Calculated properties

beta-silicon nitride (space group P6₃/m, No. 176), defect pair of Si-site Ti and interstitial H, charge 0, spin 1/2, about Cs symmetry, nucleus: Si with 4 N at 1.67 to 1.78 Å, 2.81 Å from the atom with the most spin by PBEsol on HSE06 geometries (remark: the isotropic part lacks core polarization) -> isotropic hyperfine constant a(²⁹Si) -45.2 MHz, ²⁹Si dipolar hyperfine coupling T (A∥ = a_iso + 2T) -1.01 MHz
4H-silicon carbide, defect pair of C-site F and a C-site vacancy, 4H polytype, charge 0, spin 1/2, on the quasi-cubic site of C and the quasi-cubic site of C, about C1 symmetry, nucleus: Si with 4 C at 1.87 to 1.89 Å, 2.9 Å from the atom with the most spin by PBEsol on HSE06 geometries (remark: the isotropic part lacks core polarization) -> isotropic hyperfine constant a(²⁹Si) -31.7 MHz, ²⁹Si dipolar hyperfine coupling T (A∥ = a_iso + 2T) -1.53 MHz
silicon, defect pair of Au on a lattice site and C on a lattice site, charge 0, spin 1/2, about Cs symmetry, nucleus: Si with 4 Si at 2.36 Å, 3.87 Å from the atom with the most spin by HSE (remark: the isotropic part lacks core polarization) -> isotropic hyperfine constant a(²⁹Si) -14.1 MHz, ²⁹Si dipolar hyperfine coupling T (A∥ = a_iso + 2T) -3.16 MHz
alpha-quartz SiO2 (space group P3221), Tc on Si's site, charge +2, spin 1/2, about C2 symmetry, nucleus: Si with 4 O at 1.60 to 1.64 Å, 4.39 Å from the atom with the most spin, mean of 2 alike by r²SCAN on HSE06 geometries (remark: the isotropic part lacks core polarization) -> isotropic hyperfine constant a(²⁹Si) -0.22 MHz, ²⁹Si dipolar hyperfine coupling T (A∥ = a_iso + 2T) -0.18 MHz